crystal, system, functional, remark, "E(0/-1) − EV, with EV of Si [eV]"
model 3 of the SiO2/Si(001) interface, "Si dangling bond (backed by three Si, a centre of the Pb family) near the interface, 0.9 Å into the Si from interface 1", TASK, one site in one model; the same calculation in HSE06 failed its lab check, 0.57